First-principles data

formula	symmetry	system	method	remark	core energy above that of the lowest structure in r2SCAN [eV/Å]
indium phosphide (InP)	F4̄3m	perfect 0° (screw) dislocation, Burgers vector 1/2⟨110⟩, line along ⟨110⟩, core structure: shuffle set, in the middle of a six-membered ring, dipole array with cores 20 Å apart	HSE06 on r²SCAN geometries	the same calculation in r2SCAN missed its lab check; the lowest core is split in two, so its energy depends on the cell	0.038